Computed values

According to HSE06+D3(BJ), Sn3S5Se (P3m1, No. 156) (constrained to the V3S5Se lattice) has an average DOS within approximately ±0.2 eV of the Fermi level of 0.251 states/eV per atom.
According to PET-OMAD-S (machine-learned potential), In2Ga3P2As3 (R3m, No. 160) has a volume of 23.8 Å^3/atom.
According to DFT-LDA, GeSi3 (P3m1) (at 8 GPa) has a calculated smallest direct gap of 0.804 eV.
At the HSE03 level, YAuNiGe2 (I-4m2, No. 119) (constrained to the YCuNiGe2 lattice) shows an average DOS within approximately ±0.2 eV of the Fermi level of 0.295 states/eV per atom.
At the r²SCAN+SOC level, Y2InGe (Amm2, No. 38) shows an average DOS within approximately ±0.2 eV of the Fermi level of 0.626 states/eV per atom and a Fermi-surface average of v_F of 3.799 10⁵ m/s.
According to vdW-DF-cx, MgZr2Au3 (P4/mmm) has an average DOS within approximately ±0.2 eV of the Fermi level of 0.694 states/eV per atom.
According to r2SCAN meta-GGA, InGa5AlP7 (R3m, No. 160) has a ΔH_f of -0.52 eV/atom.
At the r2SCAN meta-GGA level, Mg2AlIn3O8 (R-3m, No. 166) shows a density ρ of 5.433 g/cm³, an avg. NN distance r_NN of 2.007 Å, a unit cell dimension a of 6.216 Å, a cell length c of 15.02 Å and an average nearest-neighbor distance at the 6-coordinate In site of 2.163 Å.
At the r²SCANh level, Ga3InS6 (R3, No. 146) shows a calculated smallest direct gap of 1.696 eV.
When unstrained Sn (β-Sn, I41/amd) is measured, the highest zone-centre phonon is 132.5 cm⁻¹ (Γ5 mode, neutron scattering). According to GFN1-xTB (tight binding), white tin (Sn) ((110)-plane biaxial strain: -2%) (remark: without LO-TO splitting) has a maximum zone-center phonon frequency (no LO-TO splitting) of 211 cm-1.
At the DFT (PBEsol) level, Ba3GeSe5 (I4/mcm, No. 140) shows a θ_D from the mean sound velocity of 209.2 K.
At the r²SCAN-L level, V2MoCr (Fm-3m, No. 225) shows an average DOS within approximately ±0.2 eV of the Fermi level of 0.897 states/eV per atom and a Fermi-surface average of v_F of 4.818 10⁵ m/s.
According to r2SCAN meta-GGA, Fe7Pt (Im-3m) (on the lattice of Fe7Ni) has an avg. NN distance r_NN of 2.469 Å and an average nearest-neighbor distance at the 8-coordinate Pt site of 2.469 Å.
At the DFT-LDA level, SrCaIr2Fe2Ge4 (C222, No. 21) shows a magnetization M of 0.20 μ_B/atom.
At the r2SCAN meta-GGA level, In3Al3NP5 (P3m1, No. 156) (+1.5% [1-100] uniaxial strain) shows a unit cell dimension a of 3.955 Å, a cell length c of 19.21 Å, a density ρ of 3.831 g/cm³, an avg. NN distance r_NN of 2.341 Å, a shortest N–X distance (X in the first shell) of 2.169 Å and a maximum first-shell N–neighbour separation r_max of 2.363 Å.
According to r2SCAN meta-GGA, TlNbO4 (Pnc2) has a lowest Γ-point phonon frequency excluding acoustic modes (imaginary reported as negative) of 88.37 cm-1, an average ε_∞ of 5.766 and an isotropically averaged refractive index n(λ → ∞) of 2.401.
At the DFT (PBEsol) level, Y2IrNi3 (R-3m, No. 166) shows a volume of 15.4 Å^3/atom.
At the rev-vdW-DF2 level, RbKAuP (P21/m, No. 11) shows a volume of 29.2 Å^3/atom.
At the DFT (PBEsol) level, KZnHgGaSe4 (I-4, No. 82) shows a ΔH_f of -0.53 eV/atom.
According to PET-MAD-S 1.6 (machine-learned potential), Li6Ag2B (Fm-3m, No. 225) has a lowest Γ-point phonon frequency excluding acoustic modes (imaginary reported as negative) of 38.20 cm-1.
At the DFT (PBEsol) level, Ag2GaBSSe3 (P1) (-1% biaxial strain in the (001) plane) (remark: without LO-TO splitting) shows a maximum zone-center phonon frequency (no LO-TO splitting) of 605 cm-1.
According to HSE06 hybrid DFT, Al3BN2P2 (Cm, No. 8) has a volume of 13.0 Å^3/atom.
According to rev-vdW-DF2, BaGe2 (R-3m, No. 166) (constrained to the SrGe2 lattice) has an average DOS within approximately ±0.2 eV of the Fermi level of 0.227 states/eV per atom and a Fermi-surface average of v_F of 4.029 10⁵ m/s.
At the DFT (PBEsol) level, Ga2Te3 (I41md, No. 109) ((001)-plane biaxial strain: +1.5%) (remark: doubtful) shows an average ε_∞ of 8.134 and an isotropically averaged refractive index n(λ → ∞) of 2.852.
At the MACE-MPA-0 (machine-learned potential) level, BeCdSn2Sb3As (Cm) shows a G_VRH of 16.79 GPa, an E_VRH of 45.11 GPa, a maximum zone-centre vibrational frequency of the computational cell of 474.8 cm-1, a ΔH_mix relative to BeCdSn2As4 (I-42m) and BeCdSn2Sb4 (I-42m) of 7.570 meV per atom, a Hill-averaged Poisson ratio of 0.344 and a polycrystalline P-wave velocity of 3.577 km/s.
According to DFT (PBEsol), RbK2LaBr6 (R3) (on the lattice of RbK2LaI6) has a lowest Γ-point phonon frequency excluding acoustic modes (imaginary reported as negative) of 16.39 cm-1, an average ε_∞ of 2.415, an isotropically averaged refractive index n(λ → ∞) of 1.554 and an optical birefringence (extraordinary minus ordinary) of -0.007.
At the DFT-LDA level, SiS (Cmc21, No. 36) (+3% biaxial strain in (010), no Poisson relaxation) (remark: doubtful: the cell's symmetry or starting geometry may have kept it from a lower structure) shows a lowest Γ-point phonon frequency excluding acoustic modes (imaginary reported as negative) of -39.26 cm-1.
At the DFT (PBEsol) level, B2NAs (Pmn21) shows an average DOS within approximately ±0.4 eV of the Fermi level of 0.080 states/eV per atom and a maximum zone-centre vibrational frequency of the computational cell of 980.3 cm-1.
According to r2SCAN meta-GGA, TiNbZn2 (P4/mmm) (+2% uniaxial strain along [100]) has a volume of 15.6 Å^3/atom.
According to MACE-MPA-0 (machine-learned potential), NiAg5 (Cmmm, No. 65) ((001)-plane biaxial strain: +1.5%) has a volume of 17.0 Å^3/atom.
According to r2SCAN meta-GGA, NbMo5Ir2 (P-4m2, No. 115) has a ΔH_f of -0.16 eV/atom.
At the GW (G0W0 from PBE) level, 2H-CuAlO2 shows a calculated smallest direct gap of 3.470 eV.